## Si(111) surface covered with adsorbed hydrogen, reaction SiCl2(g) + H* → SiHCl2* (insertion in a surface bond) at a surface Si atom, in-plane supercell area 1.15 nm²
r²SCAN+rVV10 results
transition-state interatomic distance of the Si–Si bond made in the reaction: 2.36 Å
TS distance between the Si and H atoms that become bonded: 1.65 Å
TS bond length of the Si–H bond that is cleaved: 1.84 Å
lower bound on ν‡ (imaginary mode, absolute value): 337 cm-1